First-principles data

GaAu4Cu15 in P4/mmm, (1 1 5) surface plane by r²SCAN → r²SCAN adsorption energy of COOH -0.65 eV, r²SCAN adsorption energy of HCOO -1.35 eV, E_ads(COOH) − E_ads(HCOO) (r2SCAN) 0.698 eV
W6Fe7 in R-3m, (0001) surface by r²SCAN → r²SCAN adsorption energy of COOH -2.47 eV, r²SCAN adsorption energy of HCOO -2.86 eV, E_ads(COOH) − E_ads(HCOO) (r2SCAN) 0.384 eV